Ruddlesden-Popper Ca3Hf2O7, (001) film at -2% biaxial strain, space group Cmc21 by r²SCAN+rVV10 (remark: not checked against measurements) => average Ca bond length 2.361 Å, length of the shortest bond to any calcium atom 2.255 Å, Ca effective coordination number 5.4, maximum Ca displacement from the ideal position 0.36 Å, average Hf bond length 2.064 Å, length of the shortest bond to any hafnium atom 2.041 Å